Relaxed structures from a DFT study of CH3CH2O adsorbed on Mo(110) precovered with 2.3 (Cp) per nm²

They can include metastable forms and reference structures, such as a clean host or a free molecule. Learned potentials proposed many of the starting structures, and made any amorphous part.

A slab (C22H25Mo100O), relaxed in rev-vdW-DF2 with the first 50 atoms held:
148
Lattice="13.6343 0 0 -4.5448 12.8545 0 0 0 25" pbc="T T F"
Mo 0 0 6
Mo 2.727 0 6
Mo 5.454 0 6
Mo 8.181 0 6
Mo 10.907 0 6
Mo -0.909 2.571 6
Mo 1.818 2.571 6
Mo 4.545 2.571 6
Mo 7.272 2.571 6
Mo 9.998 2.571 6
Mo -1.818 5.142 6
Mo 0.909 5.142 6
Mo 3.636 5.142 6
Mo 6.363 5.142 6
Mo 9.089 5.142 6
Mo -2.727 7.713 6
Mo 0 7.713 6
Mo 2.727 7.713 6
Mo 5.454 7.713 6
Mo 8.181 7.713 6
Mo -3.636 10.284 6
Mo -0.909 10.284 6
Mo 1.818 10.284 6
Mo 4.545 10.284 6
Mo 7.272 10.284 6
Mo 0.909 1.286 8.226
Mo 3.636 1.286 8.226
Mo 6.363 1.286 8.226
Mo 9.089 1.286 8.226
Mo 11.816 1.286 8.226
Mo 0 3.856 8.226
Mo 2.727 3.856 8.226
Mo 5.454 3.856 8.226
Mo 8.181 3.856 8.226
Mo 10.907 3.856 8.226
Mo -0.909 6.427 8.226
Mo 1.818 6.427 8.226
Mo 4.545 6.427 8.226
Mo 7.272 6.427 8.226
Mo 9.999 6.427 8.226
Mo -1.818 8.998 8.226
Mo 0.909 8.998 8.226
Mo 3.636 8.998 8.226
Mo 6.363 8.998 8.226
Mo 9.089 8.998 8.226
Mo -2.727 11.569 8.226
Mo 0 11.569 8.226
Mo 2.727 11.569 8.226
Mo 5.454 11.569 8.226
Mo 8.181 11.569 8.226
Mo 0.009 0.015 10.434
Mo 1.854 2.569 10.43
Mo 7.294 2.574 10.448
Mo 6.347 5.136 10.448
Mo -2.72 7.723 10.434
Mo 2.742 7.717 10.434
Mo 8.199 7.709 10.435
Mo -0.934 10.28 10.433
Mo 4.536 10.302 10.447
Mo 7.264 10.276 10.449
Mo 0.907 12.837 10.446
Mo 8.169 0.012 10.461
Mo -0.906 2.584 10.469
Mo 4.575 2.561 10.462
Mo 10.01 2.553 10.459
Mo 0.892 5.138 10.47
Mo 9.083 5.127 10.485
Mo 3.613 5.151 10.451
Mo 11.794 5.158 10.491
Mo 0.017 7.71 10.457
Mo 5.462 7.723 10.465
Mo 1.82 10.276 10.468
Mo 9.981 10.307 10.453
Mo 6.381 12.839 10.456
Mo -1.807 12.851 10.455
Mo 2.741 3.818 12.55
Mo 5.436 3.892 12.527
Mo -1.797 8.937 12.544
Mo 0.906 1.256 12.607
Mo 9.148 1.294 12.557
Mo 0.084 3.82 12.586
Mo 8.261 3.867 12.617
Mo -0.977 6.383 12.648
Mo 9.056 8.93 12.585
Mo 0.838 8.953 12.589
Mo 6.348 8.994 12.578
Mo 0.005 11.588 12.612
Mo 5.425 11.58 12.553
Mo 3.689 1.268 12.669
Mo 6.418 1.332 12.693
Mo 11.852 1.258 12.69
Mo 10.942 3.847 12.657
Mo 4.508 6.427 12.685
Mo 7.217 6.4 12.665
Mo 1.822 6.455 12.714
Mo 3.637 9.01 12.663
Mo 8.167 11.524 12.693
Mo -2.77 11.567 12.652
Mo 2.691 11.578 12.686
Mo 9.978 6.505 12.78
O -1.187 4.676 14.087
C 1.024 0.145 14.638
C -0.207 1.006 14.643
C 7.668 7.881 14.551
C 9.189 7.864 14.634
C 1.183 11.837 14.639
C -0.063 12.686 14.643
C 12.272 0.079 14.734
C 4.943 1.241 14.737
C 8.373 5.647 14.687
C 4.031 7.719 14.737
C 1.701 8.039 14.657
C -3.99 11.594 14.726
C 3.351 6.408 14.779
C 7.2 6.51 14.811
C 2.993 8.763 14.765
C 2.324 12.778 14.751
C 6.372 1.267 14.936
C 9.602 6.454 14.874
C 1.913 6.615 14.897
C 8.207 11.578 14.918
H 8.336 4.599 15.033
H 0.753 8.504 14.985
H 7.106 8.717 14.998
H 11.303 0.377 15.147
H 4.314 2.044 15.136
H -3.367 10.797 15.144
H 3.823 5.514 15.196
H 4.982 7.878 15.243
H 9.721 8.631 15.212
H 1.181 10.93 15.249
H 3.296 12.485 15.159
H 1.863 0.468 15.261
H -0.179 1.904 15.264
H -0.889 12.356 15.28
H 6.922 2.071 15.421
H 6.33 6.251 15.416
H 3.103 9.63 15.423
H 7.66 10.799 15.444
C -1.039 4.595 15.527
H 1.257 5.973 15.48
H 10.346 6.209 15.632
H 11.538 2.714 15.741
H -0.032 4.19 15.735
H -1.079 5.626 15.919
H 10.524 4.144 16.006
C 11.528 3.728 16.164
H 11.711 3.658 17.248

A slab (C22H25Mo100O), relaxed in rev-vdW-DF2 with the first 50 atoms held:
148
Lattice="13.6343 0 0 -4.5448 12.8545 0 0 0 25" pbc="T T F"
Mo 0 0 6
Mo 2.727 0 6
Mo 5.454 0 6
Mo 8.181 0 6
Mo 10.907 0 6
Mo -0.909 2.571 6
Mo 1.818 2.571 6
Mo 4.545 2.571 6
Mo 7.272 2.571 6
Mo 9.998 2.571 6
Mo -1.818 5.142 6
Mo 0.909 5.142 6
Mo 3.636 5.142 6
Mo 6.363 5.142 6
Mo 9.089 5.142 6
Mo -2.727 7.713 6
Mo 0 7.713 6
Mo 2.727 7.713 6
Mo 5.454 7.713 6
Mo 8.181 7.713 6
Mo -3.636 10.284 6
Mo -0.909 10.284 6
Mo 1.818 10.284 6
Mo 4.545 10.284 6
Mo 7.272 10.284 6
Mo 0.909 1.286 8.226
Mo 3.636 1.286 8.226
Mo 6.363 1.286 8.226
Mo 9.089 1.286 8.226
Mo 11.816 1.286 8.226
Mo 0 3.856 8.226
Mo 2.727 3.856 8.226
Mo 5.454 3.856 8.226
Mo 8.181 3.856 8.226
Mo 10.907 3.856 8.226
Mo -0.909 6.427 8.226
Mo 1.818 6.427 8.226
Mo 4.545 6.427 8.226
Mo 7.272 6.427 8.226
Mo 9.999 6.427 8.226
Mo -1.818 8.998 8.226
Mo 0.909 8.998 8.226
Mo 3.636 8.998 8.226
Mo 6.363 8.998 8.226
Mo 9.089 8.998 8.226
Mo -2.727 11.569 8.226
Mo 0 11.569 8.226
Mo 2.727 11.569 8.226
Mo 5.454 11.569 8.226
Mo 8.181 11.569 8.226
Mo 4.535 2.56 10.408
Mo 7.268 2.557 10.445
Mo 6.344 5.13 10.44
Mo 11.812 5.145 10.422
Mo 0.019 7.728 10.45
Mo 8.182 7.72 10.422
Mo -0.91 10.281 10.449
Mo 1.819 10.296 10.45
Mo 4.536 10.291 10.429
Mo 10.005 10.255 10.434
Mo -1.827 12.837 10.433
Mo 3.647 12.849 10.43
Mo 5.454 0.004 10.474
Mo 10.903 0.025 10.46
Mo -0.903 2.563 10.475
Mo 1.83 2.562 10.461
Mo 9.986 2.587 10.48
Mo 0.882 5.154 10.453
Mo 3.606 5.153 10.461
Mo 9.079 5.157 10.477
Mo -2.712 7.695 10.468
Mo 2.734 7.716 10.464
Mo 5.45 7.716 10.485
Mo 7.261 10.303 10.467
Mo 9.091 12.836 10.45
Mo 6.448 1.299 12.54
Mo 0.017 3.834 12.547
Mo 2.675 3.898 12.54
Mo 9.984 6.393 12.545
Mo 9.097 9.014 12.545
Mo 11.888 1.231 12.624
Mo 9.071 1.371 12.622
Mo 10.861 3.837 12.604
Mo 5.443 3.892 12.571
Mo 0.866 8.968 12.603
Mo 6.437 9.011 12.567
Mo -2.7 11.586 12.62
Mo 8.178 11.602 12.573
Mo 0.924 1.244 12.701
Mo 3.658 1.341 12.673
Mo 8.056 3.904 12.714
Mo -0.949 6.373 12.682
Mo 4.516 6.397 12.695
Mo 1.79 6.464 12.711
Mo 7.273 6.485 12.726
Mo -1.794 8.968 12.661
Mo 3.659 9.051 12.678
Mo -0.033 11.615 12.654
Mo 2.739 11.602 12.656
Mo 5.438 11.573 12.675
O 10.594 2.154 14.064
C 6.516 4.073 14.64
C 5.275 4.931 14.625
C 0.989 7.786 14.643
C -0.214 8.694 14.64
C 5.386 9.854 14.604
C -1.607 11.897 14.636
C -2.83 12.781 14.64
C 2.212 1.322 14.734
C 5.742 6.337 14.745
C -1.399 7.804 14.73
C -0.437 12.809 14.716
C 7.664 5.003 14.769
C 0.469 6.403 14.754
C 4.019 9.332 14.812
C 3.158 10.518 14.775
C 5.405 11.301 14.845
C 4.01 11.714 14.795
C 3.65 1.315 14.902
C -0.963 6.441 14.927
H 6.273 9.252 14.886
C 7.175 6.355 14.953
H -2.366 8.138 15.121
H 0.529 12.497 15.13
H 1.611 2.133 15.156
H 6.503 3.151 15.23
H 4.416 4.608 15.223
H 8.621 4.703 15.207
H 1.062 5.581 15.164
H 5.116 7.114 15.185
H 2.165 10.511 15.23
H 3.666 12.668 15.197
H 1.84 8.077 15.263
H -0.175 9.582 15.281
H -1.632 11.012 15.28
H -3.679 12.473 15.258
H 4.218 2.098 15.404
H -1.558 5.662 15.399
H 6.184 11.819 15.405
C 10.587 2.116 15.507
H 7.716 7.138 15.482
H 3.805 8.504 15.494
H 12.361 3.339 15.739
H 10.211 1.125 15.814
H 12.669 1.585 15.755
H 9.863 2.876 15.851
C 11.966 2.369 16.081
H 11.92 2.372 17.18

A slab (C22H25Mo100O), relaxed in rev-vdW-DF2 with the first 50 atoms held:
148
Lattice="13.6343 0 0 -4.5448 12.8545 0 0 0 25" pbc="T T F"
Mo 0 0 6
Mo 2.727 0 6
Mo 5.454 0 6
Mo 8.181 0 6
Mo 10.907 0 6
Mo -0.909 2.571 6
Mo 1.818 2.571 6
Mo 4.545 2.571 6
Mo 7.272 2.571 6
Mo 9.998 2.571 6
Mo -1.818 5.142 6
Mo 0.909 5.142 6
Mo 3.636 5.142 6
Mo 6.363 5.142 6
Mo 9.089 5.142 6
Mo -2.727 7.713 6
Mo 0 7.713 6
Mo 2.727 7.713 6
Mo 5.454 7.713 6
Mo 8.181 7.713 6
Mo -3.636 10.284 6
Mo -0.909 10.284 6
Mo 1.818 10.284 6
Mo 4.545 10.284 6
Mo 7.272 10.284 6
Mo 0.909 1.286 8.226
Mo 3.636 1.286 8.226
Mo 6.363 1.286 8.226
Mo 9.089 1.286 8.226
Mo 11.816 1.286 8.226
Mo 0 3.856 8.226
Mo 2.727 3.856 8.226
Mo 5.454 3.856 8.226
Mo 8.181 3.856 8.226
Mo 10.907 3.856 8.226
Mo -0.909 6.427 8.226
Mo 1.818 6.427 8.226
Mo 4.545 6.427 8.226
Mo 7.272 6.427 8.226
Mo 9.999 6.427 8.226
Mo -1.818 8.998 8.226
Mo 0.909 8.998 8.226
Mo 3.636 8.998 8.226
Mo 6.363 8.998 8.226
Mo 9.089 8.998 8.226
Mo -2.727 11.569 8.226
Mo 0 11.569 8.226
Mo 2.727 11.569 8.226
Mo 5.454 11.569 8.226
Mo 8.181 11.569 8.226
Mo 10.915 0.018 10.443
Mo 13.63 -0.001 10.449
Mo -0.895 2.572 10.435
Mo 4.529 2.553 10.403
Mo 11.809 5.127 10.448
Mo 0.899 5.152 10.446
Mo 8.218 7.716 10.423
Mo 4.554 10.278 10.427
Mo 9.97 10.285 10.428
Mo -1.836 12.844 10.434
Mo 5.436 0.005 10.466
Mo 7.281 2.545 10.455
Mo 1.813 2.578 10.474
Mo 9.981 2.576 10.452
Mo 3.628 5.144 10.455
Mo 6.367 5.138 10.456
Mo 9.085 5.142 10.463
Mo -2.703 7.708 10.473
Mo 0.029 7.718 10.463
Mo 2.756 7.703 10.487
Mo 5.465 7.712 10.47
Mo -0.928 10.284 10.452
Mo 1.809 10.286 10.482
Mo 7.255 10.289 10.469
Mo 3.648 12.833 10.455
Mo 5.455 3.828 12.536
Mo 2.709 3.952 12.549
Mo 9.099 9.006 12.537
Mo 2.705 11.584 12.545
Mo 6.392 1.248 12.554
Mo 11.811 1.242 12.589
Mo 10.949 3.91 12.603
Mo 1.942 6.443 12.633
Mo 7.324 6.438 12.613
Mo 3.669 8.918 12.607
Mo -1.801 9.032 12.562
Mo 6.339 8.959 12.553
Mo 0.855 9.077 12.616
Mo -2.729 11.599 12.61
Mo 0.935 1.29 12.652
Mo 3.65 1.318 12.673
Mo 9.142 1.284 12.692
Mo -0.026 3.884 12.673
Mo 10.037 6.414 12.688
Mo -0.868 6.473 12.664
Mo 5.417 11.524 12.686
Mo -0.045 11.573 12.719
Mo 8.136 11.577 12.663
Mo 8.15 3.782 12.76
Mo 4.713 6.31 12.797
O 2.161 8.22 14.075
C 11.884 0.189 14.646
C 10.622 1.016 14.626
C 6.383 3.634 14.641
C -1.473 4.178 14.623
C 5.415 4.79 14.633
C -1.567 11.866 14.643
C -2.826 12.694 14.638
C 9.498 0.058 14.747
C 2.157 1.255 14.717
C 10.896 4.995 14.657
C -0.353 5.148 14.719
C 7.68 5.591 14.728
C 6.247 6.028 14.671
C 11.316 6.41 14.735
C 6.903 11.63 14.744
C -0.437 12.824 14.743
C 3.59 1.313 14.903
C 7.737 4.131 14.889
C -0.884 6.48 14.895
C 5.472 11.579 14.933
H 1.522 2.05 15.124
H 6.087 2.685 15.102
H 0.629 4.883 15.121
H 10.681 7.202 15.145
H 7.542 10.835 15.145
H 8.522 0.34 15.152
H 10.598 1.933 15.224
H 12.195 3.27 15.236
H 0.529 12.546 15.175
H 12.707 0.536 15.278
H 10.085 4.649 15.299
H 4.529 4.709 15.274
H 8.392 6.221 15.266
H 5.958 6.859 15.32
H -1.553 10.957 15.252
H -3.651 12.358 15.272
H 4.108 2.12 15.418
H -0.363 7.306 15.368
H 4.933 10.761 15.407
C 2.181 8.509 15.49
H 8.393 3.641 15.614
H 2.18 9.609 15.593
H 4.316 8.298 15.725
H 1.249 8.124 15.936
H 3.392 6.798 16.026
C 3.389 7.891 16.16
H 3.377 8.113 17.238

A slab (C22H25Mo100O), relaxed in rev-vdW-DF2 with the first 50 atoms held:
148
Lattice="13.6343 0 0 -4.5448 12.8545 0 0 0 25" pbc="T T F"
Mo 0 0 6
Mo 2.727 0 6
Mo 5.454 0 6
Mo 8.181 0 6
Mo 10.907 0 6
Mo -0.909 2.571 6
Mo 1.818 2.571 6
Mo 4.545 2.571 6
Mo 7.272 2.571 6
Mo 9.998 2.571 6
Mo -1.818 5.142 6
Mo 0.909 5.142 6
Mo 3.636 5.142 6
Mo 6.363 5.142 6
Mo 9.089 5.142 6
Mo -2.727 7.713 6
Mo 0 7.713 6
Mo 2.727 7.713 6
Mo 5.454 7.713 6
Mo 8.181 7.713 6
Mo -3.636 10.284 6
Mo -0.909 10.284 6
Mo 1.818 10.284 6
Mo 4.545 10.284 6
Mo 7.272 10.284 6
Mo 0.909 1.286 8.226
Mo 3.636 1.286 8.226
Mo 6.363 1.286 8.226
Mo 9.089 1.286 8.226
Mo 11.816 1.286 8.226
Mo 0 3.856 8.226
Mo 2.727 3.856 8.226
Mo 5.454 3.856 8.226
Mo 8.181 3.856 8.226
Mo 10.907 3.856 8.226
Mo -0.909 6.427 8.226
Mo 1.818 6.427 8.226
Mo 4.545 6.427 8.226
Mo 7.272 6.427 8.226
Mo 9.999 6.427 8.226
Mo -1.818 8.998 8.226
Mo 0.909 8.998 8.226
Mo 3.636 8.998 8.226
Mo 6.363 8.998 8.226
Mo 9.089 8.998 8.226
Mo -2.727 11.569 8.226
Mo 0 11.569 8.226
Mo 2.727 11.569 8.226
Mo 5.454 11.569 8.226
Mo 8.181 11.569 8.226
Mo 8.177 0.025 10.426
Mo 4.53 2.561 10.439
Mo 9.994 2.56 10.415
Mo 12.711 2.57 10.439
Mo 6.363 5.138 10.41
Mo 0.01 7.718 10.417
Mo -3.628 10.28 10.428
Mo 1.837 10.297 10.435
Mo 0.915 12.851 10.443
Mo 1.796 2.575 10.472
Mo 7.263 2.587 10.47
Mo 0.926 5.134 10.47
Mo 3.654 5.143 10.462
Mo 9.097 5.135 10.475
Mo 11.812 5.137 10.475
Mo 2.706 7.721 10.463
Mo 5.433 7.715 10.461
Mo 8.179 7.696 10.457
Mo 10.898 7.714 10.495
Mo -0.909 10.265 10.475
Mo 4.557 10.283 10.46
Mo 7.291 10.27 10.473
Mo -4.536 12.847 10.466
Mo -1.817 12.836 10.451
Mo 6.358 12.852 10.45
Mo 8.24 3.841 12.548
Mo 4.508 6.464 12.538
Mo 8.131 11.567 12.539
Mo 0.834 1.264 12.644
Mo 3.713 1.325 12.579
Mo 9.114 1.305 12.557
Mo 11.825 1.273 12.566
Mo 1.82 6.375 12.585
Mo 7.322 6.445 12.594
Mo -0.871 6.455 12.572
Mo -1.849 9.029 12.561
Mo 0.04 11.542 12.649
Mo -2.672 11.612 12.636
Mo 2.727 11.581 12.606
Mo 5.46 11.582 12.564
Mo 6.35 1.317 12.663
Mo 2.781 3.805 12.683
Mo 5.501 3.916 12.675
Mo 10.928 3.912 12.664
Mo 6.343 8.947 12.695
Mo 0.9 8.989 12.678
Mo 3.625 9.028 12.708
Mo 9.115 9.034 12.705
Mo 0.018 3.781 12.764
Mo 9.957 6.39 12.829
O 1.519 0.079 14.29
C 4.745 1.608 14.631
C 3.537 2.512 14.617
C 7.044 7.521 14.644
C 2.883 10.413 14.645
C 1.682 11.314 14.649
C 5.926 2.499 14.735
C 12.092 3.826 14.684
C 4.052 3.894 14.744
C 11.31 5.12 14.687
C 0.024 5.581 14.658
C -1.299 6.207 14.728
C 8.322 6.718 14.68
C 2.363 9.026 14.74
C 0.497 10.426 14.729
C 9.427 7.711 14.796
C 7.433 8.938 14.775
C 5.485 3.864 14.92
C -0.107 4.127 14.872
C 8.861 9.037 14.94
C 0.926 9.059 14.914
H 0.919 6.102 15.035
H 6.886 2.169 15.146
H -0.467 10.761 15.128
H 2.658 2.196 15.187
H 11.678 2.944 15.183
H 3.455 4.714 15.155
H 6.177 7.151 15.2
H 2.955 8.206 15.159
H 6.766 9.706 15.18
H 3.752 10.707 15.24
H 4.693 0.711 15.256
H 8.335 5.827 15.318
H -1.446 7.1 15.342
H 10.354 7.484 15.319
H 1.721 12.211 15.273
H 8.942 12.164 15.278
H 6.067 4.643 15.411
H 10.482 5.163 15.407
H 0.349 8.292 15.427
H 9.361 9.854 15.453
C -3.76 12.731 15.499
H 0.516 3.594 15.597
H 0.466 0.863 15.885
H -2.567 11.035 16.122
C -2.897 12.009 16.518
H -2 12.603 16.755
H -3.457 11.834 17.449
